Computed values

r2SCAN+U run on K2Cr3F9 (Amm2) finished: volume = 14.4 Å^3/atom